Calculated properties

When RbKNpBr6 in P-31c, #163 is calculated with r2SCAN+U, the number of electrons in occupied 4p states per Rb atom is 6.0, the rubidium 4p band centre (filled states only, valence band top at zero) is -9.23 eV, the number of electrons in occupied 3p states per K atom is 6.0, the potassium 3p band centre (filled states only, valence band top at zero) is -11.86 eV, the number of electrons in occupied 6d states per Np atom is 2.2 and the number of electrons in occupied 5f states per Np atom is 3.8.

We ran r2SCAN+U on Y2CoRhO6 in P21/c, #14 and found that its mean Bader charge on yttrium atoms is 2.24 e, its mean Bader charge on cobalt atoms is 1.49 e, its mean Bader charge on rhodium atoms is 1.31 e and its mean Bader charge on oxygen atoms is -1.21 e.

When KHS4 in P-1, #2 is calculated with r2SCAN+rVV10, the hole effective mass at 21° from the a* axis is 3.0 m_0, the hole mass 15° off [01−1] is 11 m_0 and the mh* (21° from b) is 13 m_0.

When Nb5Se8 in P63/mmc, #194 is calculated with r2SCAN meta-GGA, the mean atoms-in-molecules (AIM) basin volume for Nb is 14.6 Å^3 and the mean atoms-in-molecules (AIM) basin volume for Se is 25.7 Å^3.